Calculated properties

Calculations on CH₃CHOH adsorbed on Ru(0001) precovered with 1.3 cod per nm² (1.59 nm² cell, cod: 1,5-cyclooctadiene) with optB88-vdW//rev-vdW-DF2 (remark: the same calculation in rev-vdW-DF2 missed its lab check on clean surfaces; the clean surface's cell may differ in width) yield an adsorption energy difference from the bare surface (positive if weaker) of 0.12 eV.